Simulation summary

The band of the Si-O stretch of OH bonded to Hf and Si (one mode per cell) at the reacting site after the step O-Hf(OMe)3* + H2O → O-Hf(OH)(OMe)2* + MeOH (earlier: Hf(OMe)4 monomer binds at O-H and loses OMe as MeOH) on (101)-oriented alpha-cristobalite SiO2 with 4.9 Q3 Si-OH surface sites per nm² (lateral cell size 1.6 nm²) was studied in r2SCAN+rVV10 (remark: the product may have lower forms), where its average length of the bonds undergoing the stretching vibration equals 1.666 Å and its bond-parallel Cartesian force constant k_∥ between the two bonded atoms equals 20.3 eV/Å². Within DFT (PBEsol), the band of the bend of CH bonded to two C and Ru (the 6th highest in wavenumber of 6 such; 3 modes per cell) at the reacting site after the step RuCp2 → Ru(C5H5)* + C5H5* on clean Ir(111) (lateral cell size 1.0 nm²) (remark: such values missed their lab check in r2SCAN+rVV10; the product may have lower forms) is found to have an intensity-weighted average harmonic wavenumber of 773 1/cm. Within HISS, the point defect Au(C) in cubic diamond (carbon) (M_tot = 3 μ_B at q = 0, M_tot = 2 μ_B at q = -1) (remark: such values missed their lab check) is found to have an emission FWHM at 0 K for hole capture in charge state -1 of 0.20 eV. the fifth intermediate in the aqueous cleavage of the Si-N bond of Si(CH3)(NH2)2-NHSiH3 (a cluster model of SiCN) by two HF (3 further explicit waters, etchant at 1 mol/L, its parts already together, associative path; at this point: adduct) was studied in ωB97M-V/SMD//B3LYP-D4, where its WBI of the Si–N bond to the leaving group equals 0.37, its IAO charge on the central Si atom equals 1.74 e and its IAO atomic charge on the departing N atom equals -0.91 e. The H(i)-V(In) associate in ZB indium phosphide (charge -1, spin 1/2, about Cs symmetry, nucleus: P with 3 In at 2.56 Å, with the most spin) was studied in DD-PBE0 on HSE06 geometries, where its atomic spin population (Voronoi partitioning) equals 0.674 electrons. A Ga atom (with a share of the trapped electrons; neighbours O at 1.90, 1.91 and 2.09 Å; nearest metal Zn at 2.52 Å; 1.62 Å from the defect) at an O vacancy (charge 0; the missing O was bonded to 2 Ga and 1 Zn; nearest metals Zn at 1.5 Å, Ga at 1.6 Å, Ga at 2.5 Å, Zn at 3.0 Å and Ga at 3.3 Å) in amorphous Ga-Zn-O with Ga:Zn = 1:1 was studied in HSE06 ΔSCF on r2SCAN geometries (remark: not checked against measurements; a learned potential made the glass), where its Ga 2p core-level binding energy shift relative to the Ga average in the defect-free film equals -0.34 eV. a bilayer of H-WSeTe (Se-W-Te from the bottom) in AbA BcB stacking (anion positions in capital letters, lowest atomic plane first) was studied in DFT-LDA (remark: not checked against measurements), where its valence band maximum with respect to the top-surface vacuum level equals -4.414 eV and its CBM vs. vacuum (top surface) equals -3.434 eV. Within rev-vdW-DF2, a 4-layer stack of GaSe in AbbA CaaC AccA CaaC stacking (sites lettered from the bottom, anions in capitals) (remark: not checked against measurements; sensitive to the choice of valence shells) is found to have a van der Waals gap between the facing atomic planes of layers 1 and 2 from the bottom of 3.205 Å, a van der Waals gap between the facing atomic planes of layers 2 and 3 from the bottom of 3.246 Å and a van der Waals gap between the facing atomic planes of layers 3 and 4 from the bottom of 3.255 Å. S on Ge's site next to a vacancy of Ge in diamond-cubic Ge (Fd-3m) (at the measured lattice, charge +1, spin 1/2, about Cs symmetry, nucleus: Ge with 3 Ge at 2.46 to 2.48 Å, with the most spin) was studied in PBEsol on HSE06 geometries (remark: probably depends on the cell's size; sensitive to the k-mesh), where its atomic spin population (Voronoi partitioning) equals 0.203 electrons. A hydroxyl's O at an O vacancy holding two H (charge +2) in non-crystalline In–Ga–Zn oxide with [In]:[Ga]:[Zn] = 1:1:4 was studied in LAK ΔSCF on r2SCAN geometries (remark: a learned potential made the glass; some sites aren't minima in HSE06), where its 1-sigma scatter of the oxygen 1s core-electron binding energy shift (ΔCEBE) across 6 sites equals 0.46 eV. gaseous GeH3(OtBu) (name: (tert-butoxy)germane) was studied in CCSD(T)//ωB97X-D3(BJ) (remark: not checked against measurements; the ion is at best metastable), where its EA (adiabatic) equals -0.73 eV and its vertical detachment energy (VDE) of the anion equals 1.12 eV. gaseous GaCl3(C2H4) (name: trichloro(ethylene)gallium) was studied in binary-encounter-Bethe (BEB) theory on G0W0 levels//ωB97X-D3(BJ) (remark: not checked against measurements), where its rate coefficient for ionization by electron impact (Maxwell–Boltzmann distribution, k_BT_e = 2 eV) equals 3.1e-16 m³/s, its rate coefficient for ionization by electron impact (Maxwell–Boltzmann distribution, k_BT_e = 3 eV) equals 3.1e-15 m³/s, its rate coefficient for ionization by electron impact (Maxwell–Boltzmann distribution, k_BT_e = 5 eV) equals 2.3e-14 m³/s and its rate coefficient for ionization by electron impact (Maxwell–Boltzmann distribution, k_BT_e = 10 eV) equals 1.2e-13 m³/s. Within r2SCAN-D4/SMD//B3LYP-D4, Si-O bond breaking by H3PO4(aq) plus H3O⁺(aq) in SiO2 modeled as a Si(OSiH3)3-OSiH3 cluster (associative route in 1 M pre-associated etchant with 3 extra explicit solvent waters, an alternative to the lowest-lying route located) (remark: this method missed its lab check) is found to have a ΔG‡(25 °C, largest rise from reactants or any earlier minimum) of 87.8 kJ mol⁻¹. Within r2SCAN meta-GGA, a (210) slab of strontium oxide (SrO) (#225) (Sr site 1.05 Å under the highest surface atom, stepped slab, 16.2 Å thick, 5.16 × 11.54 Å² cell) (remark: may depend on the slab's thickness) is found to have a net Bader charge of 1.53 e and a nearest Sr–O separation of 2.409 Å. Within HSE06 on r2SCAN geometries, an O atom (bonded to 4 Zn; 3.49 Å from the defect) at an O vacancy (charge +2; the missing O was bonded to 4 Zn; nearest metals Zn at 2.1 Å, Zn at 2.4 Å, Zn at 2.6 Å, Zn at 3.0 Å and Ga at 3.2 Å) in amorphous Ga-Zn oxide (Ga:Zn = 1:5) (remark: such values missed their lab check; a learned potential made the glass; includes a lasting rearrangement of the glass) is found to have a ¹⁷O QCC (C_Q) of 3.14 MHz. Within r2SCAN ΔSCF on r2SCAN+rVV10 geometries, an N atom (in C8H24N4Ta; bonded to 2 C and Ta; N-C 1.44 to 1.45 Å, N-Ta 2.04 Å; one of 2 alike) of reacted Ta(NMe2)5 (split into C8H24FN4Ta (with F from the slab, with no bond to the surface) and C2H6N (on Si)) on Si(100)-(2×1), with one F on each dimer atom (coverage 0.85 per nm²) (remark: its lab check passed, but had no case like this; other products may be lower) is found to have a N 1s binding energy (referenced to the vacuum level of the adsorbate-free surface, calibrated to one measured line) of 403.13 eV. RhF6* ⟶ RhF5* + F* on a 7.6 nm⁻² Cl-precovered, Si-terminated RhSi(011) surface (MnP type, b < a < c) (simulation cell of 1.58 nm² in the surface plane) was studied in r2SCAN+rVV10//rev-vdW-DF2 (remark: the same calculation in rev-vdW-DF2 missed its lab check on clean surfaces' barriers; the layer rearranges into a higher form than its reference, and a lower one may exist; an adsorbed state may be short-lived; it may split as it lands), where its barrier height from the adsorbed reactant to the transition state equals 0.19 eV. FE KNbO3 (tetragonal, P4mm, (001) orientation) between the Co-terminated faces of two CoAl(001) electrodes shorted together (16 cation planes thick, ending in NbO2 below and KO above, CsCl-type CoAl strained to fit the film, abrupt single-domain model, polarized toward the top interface, reached by spontaneous reversal from the opposite polarity) was studied in r2SCAN+rVV10 (remark: the same calculation in HSE06 missed its lab check; sensitive to the k-mesh; carriers spilled into the film in r2SCAN+rVV10, so barriers and fields reflect a pinned band edge, not the interface), where its electron SBH at the interface on the tail side of the polarization vector equals 0.40 eV, its E_C − E_F at the interface that the polarisation points towards equals -0.16 eV, its Φ_p (P pointing away from the interface) equals 1.58 eV and its p-type Schottky barrier with polarisation pointing towards the interface equals 2.13 eV. A Ga atom (bonded to 4 O; 3.43 Å from the defect) at interstitial H (charge -1; as H on metal; nearest metals Ga at 1.6 Å, Ga at 2.1 Å, In at 3.1 Å, Ga at 3.3 Å and Ga at 3.4 Å) in amorphous In-Ga-Zn oxide (In:Ga:Zn = 1:4:1) was studied in r2SCAN meta-GGA (remark: not checked against measurements; a learned potential made the glass; usually not the lowest form at this charge; includes a lasting rearrangement of the glass; without the cell's charged background, about 0.2 eV higher per unit of positive charge; with the core hole its sign may differ), where its initial-state chemical shift of the Ga 1s binding energy from its mean in the defect-free film equals 0.14 eV and its Ga 1s binding energy shift without final-state effects, relative to the same atom in the absence of the defect equals 0.07 eV. the reaction cyclo[CCCH2CHCCHCH2CH]* + O* → cyclo[CCCHCH2CHCCHCH]* + OH* on Pt(111) was studied in RPBE//rev-vdW-DF2, where its E_act vs. separately adsorbed reactants equals 1.54 eV. Co(acac)2 adsorbed on Co/Si-terminated CoSi(100) precovered with 10.2 H per nm² (1.56 nm² cell, acac: acetylacetonate) was studied in optB88-vdW//rev-vdW-DF2 (remark: the same calculation in rev-vdW-DF2 missed its lab check on clean surfaces), where its binding energy to the surface (negative if bound) equals -1.76 eV and its change in adsorption energy relative to the clean surface (positive = weaker binding) equals 1.27 eV. Within DFT (PBEsol), Ni(i) diffusion in boron nitride (BN) (#216) (path: the lowest for long-range travel, charge 0) (remark: not checked against measurements) is found to have an activation barrier for hopping of 1.38 eV, a volume of migration, defined as +∂E_m/∂p of 0.1 Å3, a lowest slope of migration energy vs. tensile biaxial strain in the (001) plane among hop orientations of -11 meV/%, a highest slope of migration energy vs. tensile biaxial strain in the (001) plane among hop orientations of 1 meV/%, a lower limit over orientations of the slope of hopping barrier versus tensile strain, uniaxial loading along [110] of -153 meV/% and a highest change in migration barrier per unit tensile strain over all orientations, uniaxial stress along [110] of 141 meV/%. An In atom (bonded to 6 O; to 5 O without the defect; 2.86 Å from the defect) at interstitial H (charge -1; as a hydroxyl; nearest metals Ga at 2.4 Å, Ga at 2.8 Å, Zn at 2.8 Å, In at 2.9 Å and In at 3.1 Å) in non-crystalline In–Ga–Zn oxide with [In]:[Ga]:[Zn] = 2:3:1 was studied in HSE06 on r2SCAN geometries (remark: such values missed their lab check, which had only other elements; a learned potential made the glass; it may ionize in a larger cell; metals trap two of the electrons, and in HSE06 such forms are almost never as stable as charge +1; includes a lasting rearrangement of the glass), where its indium-115 quadrupolar coupling C_Q equals 89 MHz. Within HSE06 on r2SCAN geometries, an In atom (bonded to 6 O at 2.18 to 2.29 Å) in amorphous In2O3 (defect-free, quenched sample 5) (remark: such values missed their lab check, which had only other elements; a learned potential made the glass) is found to have an indium-115 quadrupolar coupling C_Q of 183 MHz.